Task: estimate the r²SCAN+rVV10 result for a C atom (in C3H7AlO; bonded to H, O and 2 C) of the adsorbed product of the step O-H* + O-AlMe(OiPr)* → (O)2Al(OiPr)* + CH4 (earlier: AlMe2(OiPr) monomer binds at O-H and loses Me as CH4) on a-Ta2O5 (4.7 OH/nm²) (coverage 0.79 per nm²) (remark: one small patch, and a learned potential made the glass; the surface is metastable, as it has a lower form; the product may have lower forms).
Answer: bond length C-H 1.10 Å, bond length C-O 1.41 Å, bond length C-C 1.52 Å and height above the adsorbate-free surface's top heavy atom 0.5 Å

Q: What does HISS give for Hg on Ti's site in tetragonal SrTiO3 (I4/mcm) (net spin 1 μB at charge +1 and 0 μB at charge 0, in a metastable form at charge +1) (remark: one charge is never the lowest (negative U); depends on the cell's size; may include a distortion of the host itself; this method missed its lab check)?
A: The transition level above valence band (+1/0) is 1.43 eV and the transition level below conduction band (+1/0) is 2.62 eV.

Q: What does ωB97M-V/SMD//B3LYP-D4 give for Si-C scission of SiF3-CH2NH2 by OH⁻ in water, modelling a low-k film before or after plasma exposure (3 further explicit waters, etchant at 1 mol/L, associative path) (remark: this method missed its lab check)?
A: The Gibbs energy barrier at 25 °C (largest rise from the reactants or any minimum reached first) is 108.7 kJ/mol, the log10 of the Eyring rate per bond in s⁻¹ (25 °C, 1 mol/L of etchant) is -6.2 and the log10 of the second-order Eyring rate constant per bond in L mol⁻¹ s⁻¹ (25 °C, dilute limit) is 5.3.

Q: What does ωB97M-V//ωB97X-D3(BJ) give for the gas-phase abstraction Pt(CH3)2(cod) + NH2 → Pt(CH2)(CH3)(cod) + NH3 (cod: 1,5-cyclooctadiene)?
A: The Eckart tunneling factor at the highest transition state (100 °C) is 4.9, the Eckart tunneling factor at the highest transition state (200 °C) is 2.7, the Eckart tunneling factor at the highest transition state (300 °C) is 2 and the Eckart tunneling factor at the highest transition state (400 °C) is 1.7.

Q: What does PBE0-D3(BJ)//ωB97X-D3(BJ) give for gas-phase protolytic ligand exchange between NbBr5 and (CH3)2NNH2 forming Nb(CH3N(CH3)NH)Br4 and HBr (remark: the same calculation in ωB97M-V missed its lab check on activation energies)?
A: The activation enthalpy at 298 K (from separated reactants, singlet path) is -21.2 kJ/mol.

Task: estimate the r²SCAN+rVV10 result for the reaction W-O + HBr → W-Br + H-O of one molecule with one W-O bond in amorphous WO3 (at one 1.69 Å bond picked as typical, with the attacked W bonded to 5 O, and the leaving O to 1 W, in the product) (remark: a learned potential made the glass; its cells are open ones, with large voids; the attacked bond doesn't fully break).
Answer: distance from the attacked W to the leaving O 1.86 Å, distance from the attacked W to the molecule's Br 2.48 Å, distance from the molecule's Br to the transferred H 3.33 Å and distance from the leaving O to the transferred H 0.98 Å

Task: estimate the RPBE on r²SCAN geometries result for a primary knock-on silicon atom in ordered Si0.5Ge0.5 (F-43m, No. 216) (bonded to 4 Ge, 144-atom cell at 0 K, kicked along [-1 0.15 0.55], 46° from pointing at a bonded neighbour, on a line that passes 1.1 Å from the Ge atom 4.5 Å ahead, one trajectory after a recoil of 29.7 eV) (remark: not checked against measurements).
Answer: potential energy over the perfect crystal's (at the trajectory's highest frame) 21.57 eV

Task: estimate the DFT-HSE06 result for Si_Sn in rutile SnO2 (net spin 1 μB at charge +1 and 0 μB at charge 0) (remark: the carrier changes its orbital on the way; such barriers missed their lab check, and real ones can be far lower).
Answer: classical capture barrier from the configuration-coordinate curves (electron capture at charge +1) 0.22 eV

Task: estimate the result of a mean-field microkinetic model on rev-vdW-DF2 (worse than guessing on published processes) for thermal ALD of MoSi2 on Si-terminated hexagonal MoSi2(10-11) from Mo((CH3)3CN)2(N(CH3)2)2, then Si3H8 (doses: 10 Pa for 2 s then 100 Pa for 10 s, with 5 s purges) (remark: this model missed its lab check; growth from the precursor alone may be false; the model has no sink for the precursor's carbon, so any that stays limits growth; saturation is unsure, as dense layers rebuild the surface; no growth of MoSi2, with solid Si3N4 favoured; that may be false, as this functional puts deposition too far uphill; a gap in growth may be false, as a full layer can jam in the model).
Answer: net Mo growth per cycle (300 °C) 0.00 atoms/nm², net Si growth per cycle (300 °C) 0.00 atoms/nm², net Mo growth per cycle (400 °C) 0.00 atoms/nm² and net Si growth per cycle (400 °C) 0.00 atoms/nm²

Q: What does r²SCAN+rVV10//rev-vdW-DF2 give for SiH2I on NiSi(111) (Ni/Si termination) precovered by N,N′-dimethylacetamidinate at 1.9 per nm² (1.54 nm² cell, Me-amd: N,N'-dimethylacetamidinate) (remark: the same calculation in rev-vdW-DF2 missed its lab check on clean surfaces; the layer rearranges into a higher form than its reference, and a lower one may exist; the search may have missed a lower arrangement of the layer)?
A: The formation energy (against SiH4(g), HI(g) and H2(g)) is -1.99 eV.

Q: What does HSE06 on r²SCAN geometries give for Y on Al's site at the threading edge (a-type) dislocation in AlN (P63mc) (Burgers vector 1/3⟨11-20⟩, line along [0001], glide plane (1-100), core structure: 4 ring, one defect per 10.0 Å of line) (remark: the same calculation in r2SCAN missed its lab check in Si; the clean core has a lower form, which was corrected for)?
A: The binding energy to the dislocation (positive if they attract, Fermi level 0.5 eV above the valence band) is 3.57 eV and the binding energy to the dislocation (positive if they attract, Fermi level 3.72 eV above the valence band) is 3.57 eV.

Q: What does transition-state theory on RPBE with PBEsol's prefactor give for a single Fe adatom at a square-microfacet (A-type) step on the Rh(111) surface (remark: the same calculation in r2SCAN+rVV10 missed its lab check on barriers; the prefactor is assumed, and may be tenfold off)?
A: The rate per path of descending the step by exchange (25 °C) is 300000 s⁻¹, the rate per path of descending the step by exchange (100 °C) is 7.5e+06 s⁻¹, the rate per path of descending the step by exchange (250 °C) is 3e+08 s⁻¹ and the rate per path of descending the step by exchange (400 °C) is 2.3e+09 s⁻¹.

Task: estimate the LAK on r²SCAN geometries result for an In atom (bonded to 6 O; 3.21 Å from the defect) at interstitial H (charge +1; as a hydroxyl; nearest metals Ga at 2.4 Å, Zn at 2.7 Å, In at 2.7 Å, Ga at 2.8 Å and In at 3.2 Å) in amorphous In-Ga-Zn oxide (In:Ga:Zn = 3:2:1) (remark: such values missed their lab check, which had only other elements; a learned potential made the glass).
Answer: quadrupole coupling C_Q of ¹¹⁵In 331 MHz

Task: estimate the r²SCAN with semicore states result for a Ga atom (bonded to 4 O at 1.84 to 1.88 Å) (the higher in coupling of 2 such) in a-InGaO (In:Ga = 1:5) (defect-free, quenched sample 6) (remark: such values missed their lab check; a learned potential made the glass).
Answer: quadrupole coupling C_Q of ⁷¹Ga 21.1 MHz

Q: What does PBEsol ΔSCF on r²SCAN+rVV10 geometries give for a surface Ta atom (bonded to 5 N, and to Cl of the adsorbate; 0.7 Å below the adsorbate-free surface's top heavy atom; one of 2 alike) beside intact adsorbed ZrCl4 on bare cubic TaN(100), distorted (coverage 0.65 per nm²) (remark: its lab check passed, but had no case like this; the thin slab distorts; the surface is metastable, as it has a lower form; the slab is probably too thin, so it may be 0.4 eV off)?
A: The core-level Ta 4f7/2 binding-energy shift (relative to the substrate's own line) is 0.01 eV.

Task: estimate the r²SCAN+rVV10 result for the ligand transfer F* + SiBr4 → Br* + SiFBr3, which hands Br to a top Li atom (originally bonded to 5 F) on LiF (100) (1.18 nm² cell).
Answer: length of the new Br-Li bond in the product 2.55 Å